First-principles data

PBEsol on rescaled r2SCAN geometries predicts that an excess sulfur atom in a-WSi2 (ensemble average over cells, no zero-point contribution) (remark: not checked against measurements; a most stable site has a host atom moved to another place, and a lower one may have been missed; a learned potential made the glass) has a dissolution energy per atom from gaseous triplet S2 at the most stable site of -1.07 eV.
r2SCAN gives an excess oxygen atom in a-TaB2 (in one cell, at the most stable site, with nearby atoms B 1.49, Ta 2.07, Ta 2.14, Ta 2.17 Å away, without zero-point energy) (remark: not checked against measurements; a most stable site has a host atom moved to another place, and a lower one may have been missed; a learned potential made the glass) a dissolution energy per atom from gaseous triplet O2 at the most stable site of -2.18 eV.
r2SCAN predicts that an extra B atom in amorphous TaN (in one cell, at the most stable site, with nearby atoms Ta 2.13, Ta 2.14, Ta 2.20, Ta 2.27, Ta 2.31, Ta 2.42 Å away, without zero-point energy) (remark: not checked against measurements; the glass itself settled at a site, which makes this unsure; a most stable site has a host atom moved to another place, and a lower one may have been missed; a learned potential made the glass) has a solution energy per atom at the lowest-energy site, referenced to α-rhombohedral B of -0.85 eV.
r2SCAN gives an excess hydrogen atom in a-W4N (single cell, lowest-energy site, W neighbors at 1.89, 1.90 and 1.94 Å, no ZPE) (remark: not checked against measurements; a learned potential made the glass) a solution energy E_s per dissolved atom at the energetically preferred site, from H2 gas of -0.16 eV.
PBEsol on rescaled r2SCAN geometries predicts that an excess helium atom in a-WN (in one cell, at the most stable site, with nearby atoms N 2.33, N 2.38, N 2.39, N 2.41, N 2.42, N 2.42, N 2.48, W 2.69, W 2.87, W 2.89, W 2.94, W 2.96, W 3.21, W 3.22 Å away, without zero-point energy) (remark: not checked against measurements; a learned potential made the glass) has a minimum solution energy per He atom, referenced to gaseous He of 0.85 eV.
PBEsol on rescaled r2SCAN geometries predicts that an excess fluorine atom in a-Ta50C25N25 (single cell, lowest-energy site, Ta neighbors at 2.12, 2.16 and 2.52 Å, no ZPE) (remark: not checked against measurements; a site's energy may be too low, if the glass itself settled; a most stable site has a host atom moved to another place, and a lower one may have been missed; a learned potential made the glass) has a solution energy E_s per dissolved atom at the energetically preferred site, from F2 gas of -4.00 eV.
r2SCAN predicts that an excess chlorine atom in a-Ti35Al15N50 (ensemble average over cells, no zero-point contribution) (remark: not checked against measurements; the glass itself settled at a site, which makes this unsure; a cell of the glass isn't fully settled; a most stable site has a host atom moved to another place, and a lower one may have been missed; a site's energy may be too low, if the glass itself settled; a learned potential made the glass) has a solution energy E_s per dissolved atom at the energetically preferred site, from Cl2 gas of -1.84 eV.
r2SCAN gives an excess fluorine atom in a-Ta50N32O18 (one amorphous cell, energetically most favourable site, Ta 2.13 Å, Ta 2.14 Å, N 2.46 Å nearby, zero-point energy excluded) (remark: not checked against measurements; a cell of the glass isn't fully settled; a learned potential made the glass) a solution energy E_s per dissolved atom at the energetically preferred site, from F2 gas of -4.87 eV.
RPBE on rescaled r2SCAN geometries gives an excess sulfur atom in a-WN (single cell, lowest-energy site, W neighbors at 2.34, 2.44 and 2.53 Å, no ZPE) (remark: not checked against measurements; a learned potential made the glass) a dissolution energy per atom from gaseous triplet S2 at the most stable site of -0.68 eV.
r2SCAN predicts that an excess bromine atom in a-Ta36Si14N50 (in one cell, at the most stable site, with nearby atoms Ta 2.60, Ta 2.65, Ta 2.75, N 2.82, Ta 2.91, N 2.92, N 2.93, N 2.99 Å away, without zero-point energy) (remark: not checked against measurements; a most stable site has a host atom moved to another place, and a lower one may have been missed; a learned potential made the glass) has a solution energy E_s per dissolved atom at the energetically preferred site, from Br2 gas of -0.69 eV.
PBEsol on rescaled r2SCAN geometries gives an extra O atom in amorphous Ru72B28 (in one cell, at the most stable site, with nearby atoms Ru 2.02, Ru 2.06, Ru 2.08, Ru 2.24 Å away, without zero-point energy) (remark: not checked against measurements; a most stable site has a host atom moved to another place, and a lower one may have been missed; a learned potential made the glass) a dissolution energy per atom from gaseous triplet O2 at the most stable site of -0.87 eV.